DFT results

PBEsol predicts that wurtzite AlN with 16.7% Mg and 16.7% Zr on the cation sublattice ((0001) growth plane, -1% biaxial strain, disorder represented by a single quasi-random Al₃₂Mg₈Zr₈N₄₈ supercell) (remark: not checked against measurements) has a longitudinal sound speed along c at open circuit of 8.58 km/s. r2SCAN+rVV10 gives wurtzite GaN with 6.25% Zn and 2.08% Mo on the cation sublattice (no applied stress, one SQS realization with cell contents Ga₄₄Zn₃MoN₄₈) (remark: not checked against measurements) a longitudinal sound speed along c at open circuit of 7.88 km/s. PBEsol gives wurtzite GaN with In on 33.3% of the cation sites ((0001) film at -3% biaxial strain, one quasi-random Ga32In16N48 cell) (remark: not checked against measurements) a longitudinal sound speed along c at open circuit of 7.43 km/s. PBEsol gives wurtzite Zn0.67Mg0.33O with Sn on 4.17% of the cation sites and compensating vacancies on 4.17% of the cation sites (stress-free, one quasi-random Zn28Mg16Sn2O48 cell) (remark: not checked against measurements) a longitudinal sound speed along c at open circuit of 5.51 km/s. LDA predicts that hafnium-doped wurtzite GaN (6.25% of the cation sites) with 2.08% compensating cation vacancies (no applied stress, one SQS realization with cell contents Ga₄₄Hf₃N₄₈) (remark: not checked against measurements) has a longitudinal sound speed along c at open circuit of 7.44 km/s. LDA predicts that wz-Al₀.₈₃Sc₀.₁₇N with a cation-site Y concentration of 2.08% (no applied stress, one SQS realization with cell contents Al₃₉Sc₈YN₄₈) has a longitudinal sound speed along c at open circuit of 9.44 km/s. r²SCAN gives wurtzite Al0.75Sc0.25N with Ga on 16.7% of the cation sites ((0001) film at 0% biaxial strain, one quasi-random Al28Sc12Ga8N48 cell) (remark: not checked against measurements) a longitudinal sound speed along c at open circuit of 8.82 km/s. r²SCAN gives wz-ZnO with a cation-site Ca concentration of 8.33% ((0001) growth plane, 0% biaxial strain, disorder represented by a single quasi-random Zn₄₄Ca₄O₄₈ supercell) (remark: not checked against measurements) a longitudinal sound speed along c at open circuit of 6.22 km/s. LDA gives wurtzite-type ZnS (cell relaxed to zero stress) (remark: not checked against measurements) a longitudinal sound speed along c at open circuit of 6.15 km/s. LDA predicts that wurtzite AlN with Er on 16.7% of the cation sites (stress-free, one quasi-random Al40Er8N48 cell) has a longitudinal sound speed along c at open circuit of 8.13 km/s. HSE06 predicts that wurtzite Al₀.₆₇Sc₀.₃₃N with 4.17% Mg and 4.17% Hf on the cation sublattice (no applied stress, one SQS realization with cell contents Al₂₈Sc₁₆Hf₂Mg₂N₄₈) has a longitudinal sound speed along c at open circuit of 8.13 km/s. PBEsol gives wurtzite AlN with Ca on 4.17% of the cation sites and V on 2.08% of the cation sites (stress-free, one quasi-random Al45Ca2VN48 cell) a longitudinal sound speed along c at open circuit of 10.27 km/s. PBEsol predicts that wurtzite AlN with 4.17% Li and 8.33% Ti on the cation sublattice (no applied stress, one SQS realization with cell contents Al₄₂Ti₄Li₂N₄₈) has a longitudinal sound speed along c at open circuit of 9.99 km/s. r2SCAN+rVV10 gives wz-GaN with a cation-site Gd concentration of 16.7% (no applied stress, one SQS realization with cell contents Ga₄₀Gd₈N₄₈) (remark: not checked against measurements) a longitudinal sound speed along c at open circuit of 6.75 km/s. LDA gives wurtzite AlN with 12.5% B and 12.5% La on the cation sublattice (no applied stress, one SQS realization with cell contents Al₃₆B₆La₆N₄₈) a longitudinal sound speed along c at open circuit of 8.72 km/s. LDA predicts that wz-ZnO with a cation-site Mg concentration of 4.17% (no applied stress, one SQS realization with cell contents Zn₄₆Mg₂O₄₈) (remark: not checked against measurements) has a longitudinal sound speed along c at open circuit of 6.61 km/s. PBEsol gives wz-AlN with a cation-site Sc concentration of 33.3% ((0001) growth plane, 0% biaxial strain, disorder represented by a single quasi-random Al₃₂Sc₁₆N₄₈ supercell) (remark: not checked against measurements) a longitudinal sound speed along c at open circuit of 8.48 km/s. r²SCAN predicts that wurtzite-type AlN containing O at 6.25% of anion sites and charge-balancing cation vacancies at 2.08% of cation sites (no applied stress or strain, modeled with an Al₄₇N₄₅O₃ cell) has a longitudinal sound speed along c at open circuit of 10.97 km/s. r²SCAN gives wz-GaN with a cation-site In concentration of 16.7% ((0001) growth plane, 0% biaxial strain, disorder represented by a single quasi-random Ga₄₀In₈N₄₈ supercell) (remark: not checked against measurements) a longitudinal sound speed along c at open circuit of 7.60 km/s. PBEsol predicts that wurtzite GaN with Sc on 29.2% of the cation sites (stress-free, one quasi-random Ga34Sc14N48 cell) (remark: not checked against measurements) has a longitudinal sound speed along c at open circuit of 7.09 km/s. PBEsol predicts that B4-type AlN with 25% of its cation sites occupied by B, columnar dopant ordering along the c axis (no applied stress or strain, modeled with an Al₃₆B₁₂N₄₈ cell) has a longitudinal sound speed along c at open circuit of 10.80 km/s. HSE06 gives wurtzite ZnO with Li on 8.33% of the cation sites and Al on 8.33% of the cation sites (stress-free, one quasi-random Zn40Li4Al4O48 cell) (remark: not checked against measurements) a longitudinal sound speed along c at open circuit of 6.21 km/s. r²SCAN gives hafnium-doped wurtzite AlN (6.25% of the cation sites) with 2.08% compensating cation vacancies ((0001) growth plane, +2% biaxial strain, disorder represented by a single quasi-random Al₄₄Hf₃N₄₈ supercell) (remark: not checked against measurements) a longitudinal sound speed along c at open circuit of 9.19 km/s. LDA gives wurtzite AlN with 16.7% Ca and 16.7% Si on the cation sublattice ((0001) growth plane, +3% biaxial strain, disorder represented by a single quasi-random Al₃₂Ca₈Si₈N₄₈ supercell) (remark: not checked against measurements) a longitudinal sound speed along c at open circuit of 9.26 km/s. r²SCAN gives wz-Al₀.₇₅Sc₀.₂₅N with a cation-site Ga concentration of 8.33% ((0001) growth plane, +1% biaxial strain, disorder represented by a single quasi-random Al₃₂Sc₁₂Ga₄N₄₈ supercell) (remark: not checked against measurements) a longitudinal sound speed along c at open circuit of 8.92 km/s. LDA gives wz-AlN with a cation-site Gd concentration of 8.33% (no applied stress, one SQS realization with cell contents Al₄₄Gd₄N₄₈) a longitudinal sound speed along c at open circuit of 9.41 km/s. LDA gives wurtzite GaN with 8.33% Zn and 8.33% Ti on the cation sublattice (no applied stress, one SQS realization with cell contents Ga₄₀Zn₄Ti₄N₄₈) (remark: not checked against measurements) a longitudinal sound speed along c at open circuit of 7.80 km/s. LDA predicts that wurtzite AlN with 8.33% Zn and 8.33% Hf on the cation sublattice ((0001) growth plane, -2% biaxial strain, disorder represented by a single quasi-random Al₄₀Zn₄Hf₄N₄₈ supercell) (remark: not checked against measurements) has a longitudinal sound speed along c at open circuit of 9.26 km/s. r2SCAN+rVV10 gives wurtzite AlN with B on 8.33% of the cation sites (stress-free, one quasi-random Al44B4N48 cell) a longitudinal sound speed along c at open circuit of 11.25 km/s. HSE06 predicts that wurtzite GaN with 8.33% Zn and 4.17% Ta on the cation sublattice (no applied stress, one SQS realization with cell contents Ga₄₂Zn₄Ta₂N₄₈) (remark: not checked against measurements) has a longitudinal sound speed along c at open circuit of 7.68 km/s. LDA gives wurtzite AlN with 8.33% Mg and 8.33% Si on the cation sublattice ((0001) growth plane, +1% biaxial strain, disorder represented by a single quasi-random Al₄₀Mg₄Si₄N₄₈ supercell) (remark: not checked against measurements) a longitudinal sound speed along c at open circuit of 10.48 km/s. r2SCAN+rVV10 gives wurtzite AlN with 12.5% Zn and 12.5% Sn on the cation sublattice (no applied stress, one SQS realization with cell contents Al₃₆Zn₆Sn₆N₄₈) a longitudinal sound speed along c at open circuit of 9.25 km/s.